Calculated properties

r2SCAN gives interstitial O in amorphous InGaZnO4 (cooled at 3 K/ps) (at a site where it rests at charge 0 as a peroxide ion, with O bonded to Ga at 1.98 Å, In at 2.39 Å, In at 2.48 Å, and O bonded to Zn at 2.09 Å, Zn at 2.12 Å, Ga at 2.13 Å) (remark: a learned potential made the glass; not checked against measurements, and a related check on crystals missed; a single hole may be bound too weakly; one site in one model; includes a lasting rearrangement of the glass) a defect correlation energy U_eff of -0.56 eV.

r2SCAN gives interstitial O in amorphous In-Ga-Zn oxide (In:Ga:Zn = 10:1:1) (at a site where it rests at charge 0 as a peroxide ion, with O bonded to In at 2.28 Å, In at 2.28 Å, and O bonded to Ga at 1.92 Å, In at 2.23 Å, In at 2.60 Å) (remark: a learned potential made the glass; not checked against measurements, and a related check on crystals missed; a single hole may be bound too weakly; one site in one model; includes a lasting rearrangement of the glass) a defect correlation energy U_eff of -0.38 eV.

r2SCAN predicts that interstitial O in amorphous In-Ga-Zn oxide (In:Ga:Zn = 2:1:3) (at a site where it rests at charge 0 as a peroxide ion, with O bonded to In at 2.09 Å, In at 2.19 Å, and O bonded to In at 2.20 Å, Zn at 2.24 Å) (remark: a learned potential made the glass; not checked against measurements, and a related check on crystals missed; a single hole may be bound too weakly; one site in one model) has a defect correlation energy U_eff of -0.01 eV.

DD-PBE0 gives interstitial O in amorphous In-Ga-Zn oxide (In:Ga:Zn = 2:1:2) (at a site where it rests at charge 0 as a peroxide ion, with O bonded to Ga at 1.88 Å, Zn at 2.01 Å, and O bonded to In at 2.12 Å, Zn at 2.16 Å, In at 2.50 Å) (remark: a learned potential made the glass; not checked against measurements, and a related check on crystals missed; a single hole may be bound too weakly; one site in one model) a defect correlation energy U_eff of -0.85 eV.

HSE06 gives an interstitial O2 molecule in amorphous In-Ga oxide (In:Ga = 1:5) (at a site beside a void where it rests at charge 0 as a triplet O2 molecule, with O bonded to no metal, and O bonded to no metal) (remark: a learned potential made the glass; not checked against measurements, and a related check on crystals missed; one site in one model) a defect correlation energy U_eff of 0.29 eV.

TASK gives Si on C's site near the interface of SiO2 on the polar faces of 4H-SiC (0.4 Å into the 4H-SiC from interface 2, the C face, (000-1), of 4H-SiC against SiO2, at a site bonded to 4 Si) (remark: one site in one model; includes a wider rearrangement of the stack; not converged with the cell's size; the same calculation in HSE06 missed its lab check) a U_eff (q = -1) of -2.14 eV.

r2SCAN gives the N dopant at the O site of amorphous Ga-Zn-O with cation ratio Ga:Zn = 2:1 (at an O site originally bonded to Ga at 1.85 Å, Ga at 2.03 Å, Zn at 2.12 Å, Zn at 2.15 Å) (remark: a learned potential made the glass; not checked against measurements, and a related check on crystals missed; a single hole may be bound too weakly; one site in one model; includes a lasting rearrangement of the glass) a defect correlation energy U_eff of -0.23 eV.

HSE06 (relaxed in HSE06) predicts that N on O's site in amorphous In-Ga-Zn oxide (In:Ga:Zn = 3:1:1) (at an O site originally bonded to Zn at 1.96 Å, Zn at 2.06 Å, In at 2.08 Å, Zn at 2.14 Å) (remark: a learned potential made the glass; not checked against measurements, and a related check on crystals missed; one site in one model) has a defect correlation energy U_eff of 0.37 eV.

DD-PBE0 predicts that a single O2 molecule in an interstitial position in amorphous 1:5 Ga-Zn oxide (at a site beside a void where it rests at charge 0 as a triplet O2 molecule, with O bonded to no metal, and O bonded to Zn at 2.47 Å) (remark: a learned potential made the glass; not checked against measurements, and a related check on crystals missed; one site in one model; includes a lasting rearrangement of the glass) has a defect correlation energy U_eff of -0.14 eV.

HSE06 predicts that an interstitial O2 molecule in amorphous In-Ga oxide (In:Ga = 3:1) (at a site beside a void where it rests at charge 0 as a triplet O2 molecule, with O bonded to In at 2.64 Å, and O bonded to no metal) (remark: a learned potential made the glass; not checked against measurements, and a related check on crystals missed; one site in one model) has a defect correlation energy U_eff of 0.33 eV.

HISS predicts that interstitial H near the interface of SiO2 on Si0.75Ge0.25(110) strained to Si (0.1 Å into the Si0.75Ge0.25 from interface 2, bonded to 1 O at charge +1, bonded to 1 Si at charge -1) (remark: one site in one model; its depth differs with its charge; the same calculation in HSE06 missed its lab check) has a U_eff (q = 0) of -0.63 eV.

HSE06 gives O at an interstitial site in amorphous In-Ga-Zn oxide (In:Ga:Zn = 2:3:1 at. ratio) (at a site where it rests at charge 0 as a peroxide ion, with O bonded to Ga at 1.91 Å, In at 2.13 Å, and O bonded to Zn at 2.05 Å, In at 2.25 Å, In at 2.62 Å) (remark: a learned potential made the glass; not checked against measurements, and a related check on crystals missed; a single hole may be bound too weakly; one site in one model) a defect correlation energy U_eff of -0.66 eV.

TASK gives near-interface oxygen vacancy in a-Al2O3/a-InGaZn4O7 (3.0 Å into the amorphous Al2O3 from interface 2, at a site bonded to 3 Al) (remark: one site in one model; includes a wider rearrangement of the stack; not converged with the cell's size; a lower structure may be missing; the same calculation in HSE06 missed its lab check) a U_eff (q = +1) of -1.17 eV.

HSE06 gives oxygen interstitial near the heterointerface of an amorphous HfO2 film on amorphous In3GaZn2O8 (5.8 Å into the amorphous In3GaZn2O8 from interface 2, bonded to 1 O at charge +2, bonded to 1 Ga + 2 In + 1 Zn at charge -2) (remark: one site in one model; includes a wider rearrangement of the stack; the defect moves or rebonds away from this site; not converged with the cell's size; this method missed its lab check) a U_eff (q = +1) of -0.86 eV.

HISS predicts that near-interfacial oxygen vacancy in the Al2O3/Al0.25Ga0.75N(0001) system (1.7 Å into the amorphous Al2O3 from interface 2, the N face, (000-1), of Al0.25Ga0.75N against Al2O3, at a site bonded to 3 Al) (remark: one site in one model; the defect moves or rebonds away from this site; a lower structure may be missing; the same calculation in HSE06 missed its lab check) has a U_eff (q = +1) of -0.85 eV.

HSE06 (relaxed in HSE06) gives self-trapped holes (a peroxide at charge +2) in amorphous Ga2O3 (on atoms within a few Å of an O site at the top of the valence band, originally bonded to Ga at 1.84 Å, Ga at 1.90 Å) (remark: a learned potential made the glass; not checked against measurements, and a related check on crystals missed; one site in one model; includes a lasting rearrangement of the glass) a defect correlation energy U_eff of -0.13 eV.

TASK predicts that a Si vacancy near the interface of pseudomorphic Si0.75Ge0.25 on Si(001) (3.4 Å into the Si from interface 1, at a site bonded to 4 Si) (remark: one site in one model; a nearby site is lower; a lower state of another sort isn't counted; the same calculation in HSE06 missed its lab check) has a U_eff (q = +1) of 0.07 eV, a U_eff (q = 0) of 0.61 eV and a U_eff (q = -1) of 0.06 eV.

HISS gives near-interface oxygen vacancy in a-Al2O3/a-In3GaZn2O8 (0.4 Å into the amorphous Al2O3 from interface 2, at a site bonded to 2 Al + 2 Zn) (remark: one site in one model; a lower structure may be missing; the same calculation in HSE06 missed its lab check) a U_eff (q = +1) of -2.40 eV.

HSE06 predicts that O interstitial in an amorphous In-Ga mixed oxide (In:Ga = 1:2 by moles of metal) (at a site where it rests at charge 0 as a peroxide ion, with O bonded to Ga at 1.95 Å, In at 2.36 Å, and O bonded to Ga at 1.91 Å, In at 2.17 Å) (remark: a learned potential made the glass; not checked against measurements, and a related check on crystals missed; a single hole may be bound too weakly; one site in one model; includes a lasting rearrangement of the glass) has a defect correlation energy U_eff of -0.32 eV.

r2SCAN predicts that interstitial O in amorphous In-Ga-Zn oxide (In:Ga:Zn = 1:3:2) (at a site where it rests at charge 0 as a peroxide ion, with O bonded to Ga at 1.87 Å, Zn at 2.06 Å, Zn at 2.44 Å, and O bonded to Zn at 1.94 Å, Zn at 1.99 Å) (remark: a learned potential made the glass; not checked against measurements, and a related check on crystals missed; a single hole may be bound too weakly; one site in one model) has a defect correlation energy U_eff of -0.51 eV.

DD-PBE0 predicts that the N dopant at the O site of amorphous Ga-Zn-O with cation ratio Ga:Zn = 1:2 (at an O site originally bonded to Ga at 1.92 Å, Zn at 1.96 Å, Zn at 1.99 Å, Zn at 2.09 Å) (remark: a learned potential made the glass; not checked against measurements, and a related check on crystals missed; a single hole may be bound too weakly; one site in one model) has a defect correlation energy U_eff of -0.45 eV.

DD-PBE0 gives the N dopant at the O site of amorphous In-Zn-O with cation ratio In:Zn = 1:2 (at an O site originally bonded to Zn at 1.88 Å, In at 2.03 Å, In at 2.05 Å) (remark: a learned potential made the glass; not checked against measurements, and a related check on crystals missed; a single hole may be bound too weakly; one site in one model) a defect correlation energy U_eff of 0.06 eV.

r2SCAN gives a single O2 molecule in an interstitial position in amorphous 2:1 In-Ga oxide (at a site beside a void where it rests at charge 0 as a triplet O2 molecule, with O bonded to no metal, and O bonded to no metal) (remark: a learned potential made the glass; not checked against measurements, and a related check on crystals missed; one site in one model; in a larger cell the conduction band may take its electrons) a defect correlation energy U_eff of 0.60 eV.

HISS predicts that O_i in the interfacial region of SiO2 on Si(110) (0.3 Å into the Si from interface 1, bonded to 3 Si at charge +2, bonded to 2 Si at charge 0) (remark: one site in one model; its depth differs with its charge; the same calculation in HSE06 missed its lab check) has a U_eff (q = +1) of -1.56 eV.

r2SCAN gives an N vacancy near the interface of Si3N4 on Si(111) (2.2 Å into the amorphous Si3N4 from interface 2, at a site bonded to 3 Si) (remark: one site in one model; the same calculation in HSE06 missed its lab check) a U_eff (q = 0) of -1.27 eV.

HISS gives a self-trapped-hole peroxide center with net charge +2 in amorphous In-Ga mixed oxide ([In]:[Ga] = 1:1) (on atoms within a few Å of an O site at the top of the valence band, originally bonded to Ga at 1.91 Å, In at 2.04 Å, In at 2.13 Å) (remark: a learned potential made the glass; not checked against measurements, and a related check on crystals missed; a single hole may be bound too weakly; one site in one model) a defect correlation energy U_eff of -0.02 eV.

HISS gives an interstitial O2 molecule in amorphous In-Ga-Zn oxide (In:Ga:Zn = 1:3:6) (at a site beside a void where it rests at charge 0 as a triplet O2 molecule, with O bonded to no metal, and O bonded to no metal) (remark: a learned potential made the glass; not checked against measurements, and a related check on crystals missed; one site in one model; includes a lasting rearrangement of the glass) a defect correlation energy U_eff of -0.60 eV.

HSE06 predicts that V_O near the a-Al2O3/β-Ga2O3(-201) interface (0.8 Å into the β-Ga2O3 from interface 2, at a site bonded to 3 Ga) (remark: one site in one model; includes a wider rearrangement of the stack; this method missed its lab check) has a U_eff (q = +1) of -0.97 eV.

DD-PBE0 gives O interstitial in an amorphous In-Zn mixed oxide (In:Zn = 1:3 by moles of metal) (at a site where it rests at charge 0 as a peroxide ion, with O bonded to Zn at 1.94 Å, Zn at 2.08 Å, Zn at 2.15 Å, and O bonded to Zn at 1.99 Å, Zn at 2.14 Å, Zn at 2.29 Å) (remark: a learned potential made the glass; not checked against measurements, and a related check on crystals missed; a single hole may be bound too weakly; one site in one model; includes a lasting rearrangement of the glass; a lower form of another sort isn't counted) a defect correlation energy U_eff of -1.56 eV.

TASK gives an N vacancy near the interface of SiO2 on the polar faces of GaN (5.9 Å into the GaN from interface 2, the N face, (000-1), of GaN against SiO2, at a site bonded to 4 Ga) (remark: one site in one model; the same calculation in HSE06 missed its lab check) a U_eff (q = +1) of 2.69 eV and a U_eff (q = 0) of 0.05 eV.

HISS predicts that an O vacancy near the interface of amorphous HfO2 on amorphous SiO2 (2.7 Å into the amorphous HfO2 from interface 1, at a site bonded to 3 Hf) (remark: one site in one model; includes a wider rearrangement of the stack; not converged with the cell's size; a lower structure may be missing; the same calculation in HSE06 missed its lab check) has a U_eff (q = +1) of 0.40 eV.

HSE06 predicts that near-interface oxygen vacancy in a-Al2O3/a-InGaZnO4 (4.2 Å into the amorphous Al2O3 from interface 2, at a site bonded to 3 Al) (remark: one site in one model; not converged with the cell's size; a lower structure may be missing; this method missed its lab check) has a U_eff (q = +1) of -1.55 eV.